Simulation summary

When Heusler Pd₂HfAl (space group Fm3̄m) is calculated with PBEsol, the αK_T (PBEsol, 300 K) is 6.40 MPa/K. We ran PBEsol on L12 LuAl₃ (space group Pm3̄m) and found that its αK_T (PBEsol, 300 K) is 3.46 MPa/K. When Heusler ScPd₂Al (space group Fm3̄m) is calculated with PBEsol, the αK_T (PBEsol, 300 K) is 5.83 MPa/K.